| Crystal | Space group | System | Theory | Result |
|---|---|---|---|---|
| In$_{6}$Ga$_{2}$PtO$_{8}$ | No. 225 | - | GGA-PBEsol | longitudinal sound speed in the polycrystalline material 5.274 km/s; aggregate shear-wave velocity V$_{S}$ 2.688 km/s; elastic Debye temperature θ$_{D}$ 365.2 K |
| LiZrPdAl | No. 216 | zirconium-site hafnium, substitution level 1/8 | GGA-PBEsol | substitution energy 0.14 eV |